DD-RSH-CAM run on B3 aluminum arsenide, manganese-for-aluminum substitution (Mn_Al) (remark: this charge state isn't settled) finished: distance from the Mn atom to its nearest neighbour, As (charge +1) = 2.54 Å, displacement of the Mn atom from the lattice site (charge +1) = 0.00 Å, distance from the Mn atom to its nearest neighbour, As (charge 0) = 2.54 Å, displacement of the Mn atom from the lattice site (charge 0) = 0.02 Å, distance from the Mn atom to its nearest neighbour, As (charge -1) = 2.54 Å, displacement of the Mn atom from the lattice site (charge -1) = 0.02 Å